Pca2₁ ZrO<sub>2</sub> with 6.25% La on cation sites, compensated by vacancies on 1.56% of O sites, (001)-oriented film at +2% biaxial strain, single Zr<sub>30</sub>La<sub>2</sub>O<sub>63</sub> special quasirandom structure | DFT (LDA) (remark: not checked against measurements) | unit-cell parameter a: 5.344 Å | lattice constant b: 5.142 Å | lattice parameter c: 5.008 Å
wurtzite Al0.75Sc0.25N with compensating vacancies on 2.08% of the cation sites and compensating vacancies on 2.08% of the N sites, stress-free, one quasi-random Al35Sc12N47 cell | DFT-r2SCAN | unit-cell parameter a: 3.236 Å | lattice parameter c: 4.980 Å